α-quartz O2Si [P3_221, trigonal], F-vacancy pair (FO–VSi), charge +1, atom: F with 1 Si at 1.58 Å, part of the defect
functional: r²SCAN ΔSCF
remark: such values missed their lab check, which had only other elements
final-state contribution to the F 1s core-level shift relative to F on the O site in charge state +1: 0.28 eV